Compound; System; Functional; Remark; Log10 of the uptake rate on Ru(0001) over that on Si3N4 (150 °C)
clean Ru(0001) vs. a-Si3N4, σ(NH2) = 4.3 nm⁻², σ(NH) = 4.3 nm⁻²; "initial uptake of bis(ethylcyclopentadienyl)ruthenium after the inhibitor CF3COOH (100 Pa; a full layer wherever it stays), precursor partial pressure 10 Pa"; transition-state theory on r²SCAN+rVV10 (no better than guessing on published processes); "this method missed its lab check on sticking probabilities; first steps on ideal surfaces, not a film's selectivity; one patch of a glass that a learned potential made; the slab has a lower form; this approach missed its lab check on selectivity; uptake on Si3N4 may be too high"; 0.3